First-principles data

When RhPd2Sb (space group No. 216) is calculated with r²SCAN, the unscreened intraband plasma energy is 6.02 eV, the lowest plasmon energy ħω_pl is 8.02 eV, the LSPR quality factor −ε′/ε″ (λ = 633 nm) is 0.56, the α_s (opaque sample) is 38 %, the luminous transmittance T_lum for a 10 nm thin film is 36 % and the average interband contribution to Im(ε) in the 800–2500 nm range is 20.
We ran r²SCAN on Y4C5 (space group No. 55) and found that its unscreened intraband plasma energy is 3.30 eV, its minimum unscreened plasma energy over polarizations is 2.60 eV, its lowest plasmon energy ħω_pl is 12.66 eV, its α_s (opaque sample) is 59 %, its luminous transmittance T_lum for a 10 nm thin film is 52 % and its hyperbolic bandwidth is 0.00 eV.